CsAuZn in R-3m, (0001) facet
functional: r²SCAN
surface energy γ: 0.22 J/m2

BiGaO3 in R3c, (11-20) facet
functional: r²SCAN
surface energy γ: 1.07 J/m2

PaOs3B in P-6m2, (11-22) surface
functional: r2SCAN+rVV10
surface energy γ: 2.41 J/m2

IrBeB3 in Pmn21, (120) facet
functional: GGA-PBEsol
surface energy γ: 2.39 J/m2